First-principles data

Crystal & Space group & Functional & Remark & ΔE$_{mix}$ vs. Immm Y$_{2}$Se$_{2}$Te and Immm Y$_{2}$S$_{2}$Te [meV atom⁻¹] \\
\hline
Y$_{4}$SeS$_{3}$Te$_{2}$ & C2, monoclinic & LAK & doubtful: it includes the strain energy of another functional's geometry & 5.089 \\